When interstitial O in cubic Y2O3 (Ia-3) (charge -1, spin 1/2, about C1 symmetry, nucleus: Y with 6 O at 2.24 to 2.30 Å, 4.21 Å from the atom with the most spin) is calculated with DD-PBE0 on HSE06 geometries (remark: this charge is never the stable one; the isotropic part lacks core polarization), the A_iso(⁸⁹Y) is -3.37 MHz and the ⁸⁹Y dipolar hyperfine coupling constant T (A∥ = A_iso + 2T) is -1.29 MHz.